AsBiO3 (space group P2_13) | DFT-HSE06 | computed minimum direct band gap: 4.40 eV | ρ_calc: 6.24 g/cm3 | E_hull (compound itself excluded from the hull): 33 meV per atom
Lu2TiO5 (space group Cmcm) | DFT-HSE06 | computed minimum direct band gap: 4.88 eV
BaPO3F (barium monofluorophosphate) (space group Pnma), element: O, hole: whole | DFT-r2SCAN | first peak position above the first inflection point: 3.2 eV
Er2HfS5 (space group Pbam) | r2SCAN+rVV10 | modulus of elasticity in shear: 51 GPa | E: 128 GPa
BaIn2SnTe4 (space group P-421c) | r2SCAN+rVV10 | computed bandgap: 0.00 eV
Fr2GeO3 (11-1) (space group C2/m) | DFT-r2SCAN | IP: 4.13 eV
FNi2O4P (space group C2/c) | r2SCAN+U | largest local moment: 1.73 μB | volume magnetization μ_0M: 0.00 T | FM stabilisation energy against the most favourable competing order: -7 meV per magnetic atom
BIr6Zn2 (111) (space group Fm-3m) | DFT-r2SCAN | surface energy: 2.10 J m-2